Computed values

DD-RSH-CAM run on α-Si3N4 in P31c, interstitial Al (remark: a lower state may be missing; a charge may not be stable; this method missed its lab check) finished: (2−/3−) defect level above the top of the valence band = 5.58 eV, (2−/3−) defect level below the bottom of the conduction band = 1.68 eV
r²SCAN+rVV10+SOC run on Pd on Mo's site in free-standing monolayer 2H-MoSe2 (remark: its spin or shape changed in this method; such values missed their lab check) finished: (+/0) defect level above the top of the valence band = 0.13 eV, (+/0) defect level below the bottom of the conduction band = 1.34 eV, Fermi-level position of the +1/0 charge-state transition, with the vacuum level as zero = -5.35 eV, (0/−) defect level above the top of the valence band = 1.07 eV, (0/−) defect level below the bottom of the conduction band = 0.39 eV, Fermi-level position of the 0/-1 charge-state transition, with the vacuum level as zero = -4.41 eV
HSE06 run on Se-site Co in free-standing 2H-WSe₂ single layer (remark: such values missed their lab check) finished: (+/0) defect level above the top of the valence band = 0.55 eV, (+/0) defect level below the bottom of the conduction band = 1.53 eV, Fermi-level position of the +1/0 charge-state transition, with the vacuum level as zero = -4.92 eV, (0/−) defect level above the top of the valence band = 1.73 eV, (0/−) defect level below the bottom of the conduction band = 0.35 eV, Fermi-level position of the 0/-1 charge-state transition, with the vacuum level as zero = -3.75 eV
G0W0 from r²SCAN + r²SCAN relaxation energies run on sinoite (Si₂ON₂), interstitial Al (Alᵢ) (remark: a lower state may be missing; the guest may have taken a host atom's site; the host's gap may be too narrow; the carriers probably lie mostly on the host's atoms; not converged with the cell's size; not checked against measurements) finished: (+/0) defect level above the top of the valence band = 4.42 eV, (0/−) defect level above the top of the valence band = 5.08 eV, (−/2−) defect level above the top of the valence band = 6.08 eV
r2SCAN run on monoclinic HfO₂, complex of a missing O atom and a missing O atom (v(O)–v(O)), ground-state configuration in each charge state (remark: the pair may not be bound; its two charges lie on unlike sites or axes; not checked against measurements) finished: (3+/2+) defect level above the top of the valence band = 2.75 eV, pressure coefficient of ε(+3/+2) − EV = -3 meV/GPa, ∂(E_CBM − ε(+3/+2))/∂P = 8 meV/GPa
HSE06 run on α-Ga₂O₃ in R3̄c, B substituting for O (B(O)) (remark: a lower state may be missing; the host's gap may be too narrow) finished: (3+/+) defect level above the top of the valence band = 4.28 eV, (3+/+) defect level below the bottom of the conduction band = 0.36 eV
HSE06 run on nitrogen-on-oxygen substitutional defect in InGaZnO₄ (amorphous, 270 K/ps cooling), O site originally coordinated by Ga (1.88 Å), two In (2.08 and 2.36 Å) and Zn (2.28 Å) (remark: a learned potential made the glass; not checked against measurements, and a related check on crystals missed; one site in one model; includes a lasting rearrangement of the glass) finished: (+/−) defect level above the top of the valence band = 1.41 eV
DD-r²SCAN run on diamond cubic Si in Fd-3m, interstitial Nb, net spin 1 μB at charge 0 and 0 μB at charge -1 finished: (0/−) defect level above the top of the valence band = 0.91 eV, (0/−) defect level below the bottom of the conduction band = 0.23 eV; vs experiment: Si (Fd-3m): defect level below the conduction band 0.28 eV (single crystal, for Nb, acceptor, interstitial, DLTS)
DD-RSH-CAM run on t-ZrO₂, Ca substituting for Zr (Ca(Zr)) finished: (0/2−) defect level above the top of the valence band = 2.08 eV, (0/2−) defect level below the bottom of the conduction band = 4.59 eV
DD-RSH-CAM run on w-AlN, interstitial Cr (Crᵢ) (remark: a lower state may be missing; less sure for a partly filled d or f shell; this method missed its lab check) finished: (3+/2+) defect level above the top of the valence band = 2.52 eV, (3+/2+) defect level below the bottom of the conduction band = 3.88 eV, (2+/+) defect level above the top of the valence band = 3.88 eV, (2+/+) defect level below the bottom of the conduction band = 2.52 eV, (+/0) defect level above the top of the valence band = 5.58 eV, (+/0) defect level below the bottom of the conduction band = 0.82 eV
HSE06 run on 4H-SiC in P63mc, interstitial Ru, in its lowest form at each charge (remark: not checked against measurements) finished: (2+/+) defect level above the top of the valence band = 2.09 eV, pressure coefficient of ε(+2/+1) − EV = 12 meV/GPa, ∂(E_CBM − ε(+2/+1))/∂P = -10 meV/GPa
DD-RSH-CAM run on alpha-Al₂O₃ in R3̄c, interstitial Mo (Moᵢ) (remark: a lower state may be missing; less sure for a partly filled d or f shell; the host's gap may be too wide; this method missed its lab check) finished: (2−/4−) defect level above the top of the valence band = 9.33 eV, (2−/4−) defect level below the bottom of the conduction band = 0.65 eV
r²SCAN+rVV10+SOC run on complex of Fe_W and a nearby H adatom in unsupported monolayer 2H-WS₂ (remark: such values missed their lab check) finished: (−/2−) defect level above the top of the valence band = 2.41 eV, (−/2−) defect level below the bottom of the conduction band = -0.70 eV, Fermi-level position of the -1/-2 charge-state transition, with the vacuum level as zero = -3.31 eV
rev-vdW-DF2 run on Pb_In point defect in suspended monolayer InSe (remark: such values missed their lab check) finished: (+/0) defect level above the top of the valence band = 0.78 eV, (+/0) defect level below the bottom of the conduction band = 0.68 eV, Fermi-level position of the +1/0 charge-state transition, with the vacuum level as zero = -5.38 eV, (0/−) defect level above the top of the valence band = 1.37 eV, (0/−) defect level below the bottom of the conduction band = 0.09 eV, Fermi-level position of the 0/-1 charge-state transition, with the vacuum level as zero = -4.79 eV
r²SCAN+rVV10 run on Ir-for-Pd substitution in suspended single-layer penta-PdSe₂ (remark: such values missed their lab check) finished: (+/0) defect level above the top of the valence band = -0.37 eV, (+/0) defect level below the bottom of the conduction band = 1.98 eV, Fermi-level position of the +1/0 charge-state transition, with the vacuum level as zero = -5.98 eV, (0/−) defect level above the top of the valence band = 1.01 eV, (0/−) defect level below the bottom of the conduction band = 0.60 eV, Fermi-level position of the 0/-1 charge-state transition, with the vacuum level as zero = -4.61 eV
r²SCAN with HSE06 band edges run on ordered Ga₀.₁₂₅Al₀.₈₇₅N in Cm, interstitial Ni (Niᵢ), chemically ordered alloy (remark: a lower state may be missing; less sure for a partly filled d or f shell; the host's gap may be too narrow) finished: (2+/+) defect level above the top of the valence band = 1.86 eV, (2+/+) defect level below the bottom of the conduction band = 3.37 eV, (+/0) defect level above the top of the valence band = 2.56 eV, (+/0) defect level below the bottom of the conduction band = 2.67 eV
HSE06 run on ceria (CeO₂), interstitial Ta (Taᵢ) (remark: a lower state may be missing; spin-orbit coupling matters here, and is left out; less sure for a partly filled d or f shell; r2SCAN misplaces the host's 4f levels; an unsure finite-size correction; the host's gap may be too narrow; this method missed its lab check) finished: (5+/3+) defect level above the top of the valence band = 2.47 eV, (5+/3+) defect level below the bottom of the conduction band = 1.16 eV
HSE06 run on rutile (TiO₂), interstitial Mo (Moᵢ) (remark: a lower state may be missing; the guest may have taken a host atom's site; less sure for a partly filled d or f shell; an unsure finite-size correction; the host's gap is unsure; this method missed its lab check) finished: (6+/5+) defect level above the top of the valence band = 2.35 eV, (6+/5+) defect level below the bottom of the conduction band = 1.05 eV
r²SCAN with HSE06 band edges run on fluorite CaF₂, S substituting for F (S(F)) (remark: a charge may not be stable; the host's gap may be too narrow; this method missed its lab check) finished: (2+/+) defect level above the top of the valence band = 2.61 eV, (2+/+) defect level below the bottom of the conduction band = 6.84 eV
PBEsol on r²SCAN geometries run on interstitial Sn impurity in hydrogenated silicon carbonitride dielectric (amorphous SiCN:H, [H] = 39 at.%), lowest-energy site per supercell, averaged over supercells (remark: not checked against measurements; the glass is a bond-switching model) finished: (2+/0) defect level above the top of the valence band = 0.84 eV
r2SCAN run on extra In atom in organosilicate low-k glass (SiCOH) with one methyl group bonded to each Si, lowest-energy site per supercell, averaged over supercells (remark: not checked against measurements; the glass is a bond-switching model) finished: (+/0) defect level above the top of the valence band = 3.98 eV
HSE06 run on cubic ZnTe, F substituting for Te (F(Te)) (remark: spin-orbit coupling matters here, and is left out; this method missed its lab check) finished: (+/−) defect level above the top of the valence band = 1.39 eV, (+/−) defect level below the bottom of the conduction band = 0.93 eV
r²SCAN+rVV10 run on substitutional C on the Se site in freestanding 1T-HfSe₂ monolayer (remark: such values missed their lab check) finished: (2+/+) defect level above the top of the valence band = -0.33 eV, (2+/+) defect level below the bottom of the conduction band = 1.28 eV, Fermi-level position of the +2/+1 charge-state transition, with the vacuum level as zero = -6.22 eV
HSE06 run on 1T-HfS₂, H substituting for S (H(S)) (remark: a less sure level; may be too deep; this method missed its lab check) finished: (+/0) defect level above the top of the valence band = 1.72 eV, (+/0) defect level below the bottom of the conduction band = 0.11 eV